Calculated properties

Zr (zirconium) (P63/mmc), substitutional Ga atom (Ga(Zr)) by optB86b-vdW on r2SCAN geometries (remark: not checked against measurements) → dissolution energy of Ga, referenced to bulk Ga -0.92 eV
MoC (molybdenum monocarbide) (P-6m2), Au incorporated on the C sublattice (Au(C)), Δμi ≤ 0 and vacancy E_f ≥ 0 as the only bounds on the rich limits, no limits from other compounds by RPBE on r2SCAN geometries (remark: not checked against measurements) → heat of solution of bulk gold at the Mo-rich limit 7.96 eV, heat of solution of bulk gold at the C-rich limit 8.33 eV
AuAl2 (purple plague) (Fm-3m), K incorporated on the Au sublattice (K(Au)) by r2SCAN (remark: not checked against measurements) → dissolution energy of K with elemental bulk K and Au as reference states 5.50 eV
NbAl3 (I4/mmm), Mg on Al's site, the lowest of the inequivalent sites by RPBE on r2SCAN geometries (remark: not checked against measurements) → dissolution energy of Mg with elemental bulk Mg and Al as reference states 0.83 eV
an extra Ir atom in amorphous Sc2O3, charge 0, mean over cells' lowest sites by r2SCAN+rVV10 on r2SCAN geometries (remark: not checked against measurements; a learned potential made the glass) → E_sol (ref. bulk Ir) 3.49 eV, insertion energy relative to an isolated Ir atom -4.08 eV
WSi2 (tungsten disilicide) (I4/mmm), Ga incorporated on the W sublattice (Ga(W)) by optB86b-vdW on r2SCAN geometries (remark: not checked against measurements; may not be converged with the cell's size) → dissolution energy of Ga with elemental bulk Ga and W as reference states 4.23 eV
Al3Ru2 (I4/mmm), Ta incorporated on the Al sublattice (Ta(Al)), lowest-energy inequivalent site by optB86b-vdW on r2SCAN geometries (remark: not checked against measurements) → dissolution energy of Ta with elemental bulk Ta and Al as reference states -0.14 eV
Re (rhenium) (P63/mmc), substitutional Zn atom (Zn(Re)) by PBEsol on r2SCAN geometries (remark: not checked against measurements) → dissolution energy of Zn, referenced to bulk Zn 0.80 eV
CoSi2 (cobalt disilicide) (Fm-3m), Ca incorporated on the Co sublattice (Ca(Co)) by optB86b-vdW on r2SCAN geometries (remark: not checked against measurements) → dissolution energy of Ca with elemental bulk Ca and Co as reference states 4.73 eV
TaB2 (tantalum diboride) (P6/mmm), F in an interstitial position (F(i)), lowest-energy site, F coordinated by 1 B, relative to gas-phase F2 by r2SCAN+rVV10 on rescaled r2SCAN geometries (remark: not checked against measurements; the real crystal is probably full of vacancies, unlike this ideal one) → solution energy without ZPE correction 3.19 eV, heat of solution with the ZPE correction calculated in r2SCAN 3.24 eV
AlOs (Pm-3m), Be incorporated on the Os sublattice (Be(Os)), Δμi ≤ 0 and vacancy E_f ≥ 0 as the only bounds on the rich limits, no limits from other compounds by r2SCAN (remark: not checked against measurements) → heat of solution of bulk beryllium at the Os-rich limit 0.70 eV, heat of solution of bulk beryllium at the Al-rich limit -0.18 eV
NiAl (nickel monoaluminide) (Pm-3m), Re incorporated on the Al sublattice (Re(Al)) by r2SCAN (remark: not checked against measurements) → dissolution energy of Re with elemental bulk Re and Al as reference states 2.72 eV
RuAl (ruthenium aluminide) (Pm-3m), Be incorporated on the Al sublattice (Be(Al)) by PBEsol on r2SCAN geometries (remark: not checked against measurements) → dissolution energy of Be with elemental bulk Be and Al as reference states 1.37 eV
Ti5Si3 (pentatitanium trisilicide) (P63/mcm), Y incorporated on the Si sublattice (Y(Si)) by PBEsol on r2SCAN geometries (remark: not checked against measurements) → dissolution energy of Y with elemental bulk Y and Si as reference states 5.25 eV
an extra Pd atom in hydrogenated amorphous silicon nitride (SiN:H) with 20% H, charge +1, Fermi level at mid-gap, mean over cells' lowest sites by PBEsol on r2SCAN geometries (remark: not checked against measurements; the glass is a bond-switching model) → E_sol (ref. bulk Pd) 2.14 eV, insertion energy relative to an isolated Pd atom -2.30 eV
NbSi2 (niobium disilicide) (P6222), Sb incorporated on the Si sublattice (Sb(Si)), Δμi ≤ 0 and vacancy E_f ≥ 0 as the only bounds on the rich limits, no limits from other compounds by RPBE on r2SCAN geometries (remark: not checked against measurements) → heat of solution of bulk antimony at the Nb-rich limit 0.76 eV, heat of solution of bulk antimony at the Si-rich limit 1.55 eV